1. Mg2HgSe3 (Cc): MACE-MPA-0+D3(BJ) (machine-learned potential) elastic Debye temperature 194.8 K
2. ZrMn2B2 (I4/mmm), (100) surface, 10.1 Å film: SevenNet-0 (machine-learned potential) surface energy 2.72 J/m2
3. ordered In₀.₁₂₅Al₀.₈₇₅N (Cm), neutral Al vacancy (VAl) (site 2 of 5), 32-atom supercell: r2SCAN+rVV10 net spin moment of the cell 3 μB, largest spin moment on one atom 0.612 μB
4. CdSnO₃ (R3c), (112̄0) slab, t_film = 8.3 Å: PBEsol+D3 electron affinity 5.61 eV
5. Mo3Cu4Al4 (Cm), Ag substituting for Cu (site 4 of 4), 1 in 12: AM05 density of states within about 0.4 eV of the Fermi level 0.534 states/eV per atom
6. NiSn (P6₃/mmc): r2SCAN+rVV10 energy of formation -0.24 eV/atom; vs measured: NiSn (phase not stated): formation enthalpy = -62.7 kJ/mol (298 K)
7. IrPdGe (P4/nmm), (100) slab, t_film = 9.6 Å: WC work function 5.05 eV
8. FeAuZn (P4/nmm), Ni dopant on a Fe site (NiFe), 1 of 8 replaced: r²SCAN lattice constant a 3.031 Å, lattice constant c 9.338 Å, mean distance from the doped site to its 9 nearest neighbours 2.516 Å, change in volume per atom -0.845 %
9. VZrCN (R-3m), neutral Zr-on-V antisite, 32-atom cell, from the pure elements: r²SCAN defect formation energy -1.68 eV
10. InB₄P₅ (Cm), neutral In-on-P antisite (InP) (next to 3 B), 30 atoms per supercell, pure elements as reference: SG4 (remark: doubtful: it includes the strain energy of another functional's geometry) defect formation energy 2.90 eV
11. La₅PSe₄ (I4/mmm), (001) slab, t_film = 15.0 Å: optB88-vdW (remark: doubtful: it includes the strain energy of another functional's geometry) surface energy 0.71 J/m2
12. V7Co6 (R-3m), (10-11) surface, 4.0 Å film: r²SCAN work function 4.23 eV
13. Sr₂OTe (Cmcm): HISS calculated smallest direct gap 2.640 eV
14. TiAl3-type Pd₃In (I4/mmm), Pt dopant on an In site (PtIn), 1 of 8 replaced: rev-vdW-DF2 density of states within about 0.4 eV of the Fermi level 0.798 states/eV per atom
15. B19 VPt (Pmma), (001) surface, 14.2 Å film: BEEF-vdW work function 5.19 eV
16. Mo₁₂IrNiAl₂ (Pmm2): r²SCAN (remark: doubtful: the average over energy may be far from the value at the Fermi level itself, and can even change the other way) density of states within about 0.4 eV of the Fermi level 0.774 states/eV per atom
17. ordered In₀.₂Ga₀.₈P₀.₂Sb₀.₈ (R3m), neutral Ga self-interstitial (Gaᵢ), 30 atoms per supercell, pure elements as reference: LDA (remark: doubtful: it includes the strain energy of another functional's geometry) defect formation energy 1.27 eV
18. KAlSeS (C2): HSE06 median energy of the optical transitions 7.967 eV, energy of mixing from KAlS2 and KAlSe2 in the C2/c structure 3.509 meV/atom
19. Cr₂₃C₆ (Fm3̄m), Au dopant on a Cr site (AuCr) (4-fold site), 1 of 23 replaced: PBEsol substitution energy 1.00 eV
20. ordered In₀.₅Ga₀.₅As₀.₃₇₅Sb₀.₆₂₅ (P1), neutral Ga vacancy (VGa) (site 3 of 4), 32 atoms per supercell, pure elements as reference: MACE-MPA-0 (machine-learned potential) defect formation energy 1.30 eV
21. W₃GeSi₅ (I4mm), (110) slab, t_film = 9.1 Å: N12 work function 4.14 eV
22. V₂CuNi (C2/m): PBEsol (remark: doubtful: the cell and its end members may not have kept one structure) energy of mixing from VNi and VCu in the Pmma structure 13.59 meV/atom
23. Fe7Rh (Im-3m), neutral Fe-on-Rh antisite, 32-atom cell, Rh-rich: OFR2 (remark: doubtful: it includes the strain energy of another functional's geometry) defect formation energy 0.44 eV
24. Rh₃CuGa₄ (I4/mmm): PBEsol density of states within about 0.2 eV of the Fermi level 0.304 states/eV per atom, shear modulus (Hill average) 60.85 GPa, Young's modulus (Hill average) 163.9 GPa, elastic constant C11 254.3 GPa, elastic constant C12 127.7 GPa, elastic constant C13 157.3 GPa
25. Eu2Ca4Sn3Pb5 (C2): PBEsol calculated band gap 0.00 eV
26. Ti₂Sn₃S₄Se₆ (Cm), two-dimensional crystal, 1 monolayer: r2SCAN-L (remark: doubtful: it includes the strain energy of another functional's geometry) energy of formation -0.75 eV/atom
27. La2AgSi3 (Fmmm): BEEF-vdW density of states within about 0.4 eV of the Fermi level 0.440 states/eV per atom
28. CrCu₈ (I4/mmm): OFR2 (remark: doubtful: it includes the strain energy of another functional's geometry) energy of formation 0.10 eV/atom
29. Pt₃Ag (R3̄m), (112̄0) slab, t_film = 5.5 Å: HSE06 density of states within about 0.2 eV of the Fermi level 0.661 states/eV per atom
30. TiNb5 (Cmmm), (100) surface, 9.2 Å film: r²SCAN surface energy 2.15 J/m2
31. Sc₃BiTe₂ (I4/mmm): PBEsol volume 25.0 Å³/atom
32. K₂LiGaF₆ (Fm3̄m), Sr dopant on a K site (SrK), 1 of 6 replaced: HSE06 calculated widest gap near the Fermi level 5.631 eV, calculated gap between filled and empty levels 1.185 eV, net spin moment of the cell 1 μB, largest spin moment on one atom 0.329 μB